DFT (PBEsol) predicts that Hf3Zr2C2N3(110) surface (space group I4mm, tetragonal) (t_film = 6.8 Å) has a work function of 2.8 eV.
WC predicts that WPd5Cu4(110) surface (space group P4/mmm, tetragonal) (t_film = 7.9 Å) has a work function of 4.8 eV.
DFT (PBEsol) gives Rh5Ge3(100) surface (space group Pbam, orthorhombic) (t_film = 13.5 Å) a work function of 4.6 eV.
DFT (PBEsol) predicts that Zr2Ni2GeSb(110) surface (space group I-42d, tetragonal) (t_film = 8.4 Å) has a work function of 4.2 eV.
DFT (PBEsol) gives Hf3Mn2Ir(101) surface (space group P4/mmm, tetragonal) (t_film = 12.0 Å) a work function of 3.6 eV.
HSE06 hybrid DFT predicts that the (010) surface of IrRhAl4 (space group C2/m) (3.6 Å film) has a work function of 3.9 eV.
r2SCAN meta-GGA predicts that V4Ni2P3(010) surface (space group Amm2, orthorhombic) (t_film = 5.2 Å) (remark: doubtful) has a work function of 4.0 eV.
HSEsol predicts that the (100) surface of MgMo2Si2 (space group P4/mbm) (9.9 Å film) has a work function of 4.2 eV.
DFT (PBEsol) predicts that Y2CuAl3(11-20) surface (space group P3m1, trigonal) (t_film = 4.4 Å) has a work function of 3.6 eV.
HSE06 hybrid DFT predicts that WCrB(001) surface (space group Pnma, orthorhombic) (t_film = 10.6 Å) has a work function of 4.5 eV.
DFT-LDA predicts that the (110) surface of LaSc2Al3 (space group P4/mmm) (12.2 Å film) has a work function of 3.6 eV.
HSE12s predicts that Ti4WGe3(101) surface (space group I4/mcm, tetragonal) (t_film = 9.0 Å) has a work function of 4.0 eV.
DFT-LDA gives the (001) surface of Ni2GeSi (space group P21/m) (5.7 Å film) a work function of 4.3 eV.
DFT-LDA gives the (110) surface of Sc5NiAg4 (space group P4/mmm) (4.6 Å film) a work function of 3.1 eV.
HISS gives CoCu3(010) surface (space group C2/m, monoclinic) (t_film = 6.1 Å) a work function of 4.2 eV.
optB86b-vdW predicts that hafnium monoboride(001) surface (space group Cmcm, orthorhombic) (t_film = 6.4 Å) has a work function of 3.5 eV.
r2SCAN+SOC predicts that BaMgAuAg(11-20) surface (space group R3m, rhombohedral) (t_film = 9.5 Å) has a work function of 3.1 eV.
r2SCAN meta-GGA gives the (010) surface of Hf2WIrO8 (space group Cmm2) (10.2 Å film) a work function of 4.6 eV.
r2SCAN meta-GGA gives ScSnO2(11-20) surface (space group R-3m, rhombohedral) (t_film = 9.6 Å) a work function of 3.5 eV.
HSE12 gives Nb2Ru6B(111) surface (space group Fm-3m, cubic) (t_film = 13.6 Å) a work function of 4.6 eV.
DFT-LDA predicts that BaZnIn4(110) surface (space group Cmcm, orthorhombic) (t_film = 4.5 Å) has a work function of 3.1 eV.
HISS gives the (110) surface of Pt5PdZn4 (space group P4/mmm) (7.9 Å film) a work function of 5.0 eV.
r2SCAN+SOC predicts that TiRuIrAl(110) surface (space group F-43m, cubic) (t_film = 10.7 Å) has a work function of 4.6 eV.
r2SCAN meta-GGA gives the (100) surface of Ta2Mo (space group C2/m) (12.0 Å film) a work function of 3.9 eV.
MS1 predicts that Sr2In3Bi2(100) surface (space group C2/m, monoclinic) (t_film = 11.2 Å) has a work function of 3.6 eV.
r2SCAN+rVV10 predicts that the (10-10) surface of CoAg (space group P-3m1) (7.0 Å film) has a work function of 4.7 eV.
DFT-LDA predicts that Rh5Zn(101) surface (space group P4/mmm, tetragonal) (t_film = 7.8 Å) has a work function of 4.9 eV.
HSE06 hybrid DFT predicts that HfTa2C2(010) surface (space group Immm, orthorhombic) (t_film = 8.6 Å) has a work function of 3.7 eV.
TASK gives the (110) surface of MgYPd2 (space group P4/mmm) (4.8 Å film) a work function of 2.9 eV.
HSE12 gives MgZrAg(100) surface (space group P4/nmm, tetragonal) (t_film = 11.5 Å) a work function of 3.3 eV.
vdW-DF2 gives iridium(VI) oxide(11-20) surface (space group R-3c, rhombohedral) (t_film = 12.0 Å) a work function of 6.7 eV.
DFT (PBEsol) gives Pt2Ag3(001) surface (space group P4_2/m, tetragonal) (t_film = 8.0 Å) a work function of 5.1 eV.